beta-Ga2O3, Mg–F defect pair (Mg_{Ga}–F_{O}), charge 0, on the O site with 3 Ga at 1.84 to 1.94 Å and the Ga site with 6 O at 1.94 to 2.07 Å, atom: F with 2 Ga at 1.91 to 2.17 Å and 1 Mg at 2.11 Å, part of the defect
functional: HSE06 ΔSCF on r2SCAN geometries
remark: such values missed their lab check, which had only other elements
F 1s binding energy minus that of fluorine substituting for oxygen in charge state +1: -0.30 eV

clean wz-ZnO(10-10) surface, ordered monolayer of the thiol C6H6S (R-SH → RS* + H*, R = phenyl, H* on a surface anion), 3.98 molecules per nm², 2 per cell
functional: rev-vdW-DF2
remark: this kind of calculation missed its lab check; such tilts were far too large
tail tilt ⟨θ⟩ from the surface normal: 38.5 deg

bare Al(111), reaction AlCl3 → AlCl2* + Cl* (dissociative adsorption), 1.10 nm² cell
functional: transition-state theory on RPBE//r2SCAN+rVV10
remark: r2SCAN+rVV10 missed its lab check on barriers
lg(k/s⁻¹), adsorbed state → TS, at 100 °C: 8.6
lg(k/s⁻¹), adsorbed state → TS, at 200 °C: 9.6
lg(k/s⁻¹), adsorbed state → TS, at 300 °C: 10.3
lg(k/s⁻¹), adsorbed state → TS, at 400 °C: 10.7

clean AlN(10-10), N atom (in C10H24N3W; bonded to C and W) of reacted W(NtBu)2(NMe2)2 (split into C10H24N3W (on Al and N) and C2H6N (on Al)), coverage 0.59 per nm²
functional: HSE06 ΔSCF on r2SCAN+rVV10 geometries
remark: its lab check passed, but had no case like this; other products may be lower
N 1s binding energy (referenced to the vacuum level of the adsorbate-free surface, calibrated to one measured line): 403.11 eV
N 1s binding energy shift relative to the substrate peak: 1.98 eV